Ni(iPr-dad)2 adsorbed on Al/Ni-terminated NiAl(110) precovered with 1.8 CH3CH(CH2)CH3 per nm², 1.64 nm² cell, iPr-dad: 1,4-diisopropyl-1,4-diazabutadiene by rev-vdW-DF2 => longest intra-adsorbate C-C bond length 1.53 angstrom, longest nickel-nitrogen bond length in the adsorbate 1.89 angstrom, longest carbon-nitrogen bond length in the adsorbate 1.47 angstrom